Simulation summary

Formula & System & Functional & Remark & Mean size of the quadrupole coupling C_Q of ¹⁷O (over all) [MHz] & Mean size of the quadrupole coupling C_Q of ¹⁷O (over the 53 bonded to 3 metals) [MHz] & Mean size of the quadrupole coupling C_Q of ¹⁷O (over the 42 bonded to 4 metals) [MHz] \\
\hline
InGaZnO$_4$ (amorphous, low density, 5.53 g/cm³) & 96 O atoms, pristine, quenched model 7 & HSE06 on r2SCAN geometries & such values missed their lab check; a learned potential made the glass & 3.99 & 5.03 & 2.64 \\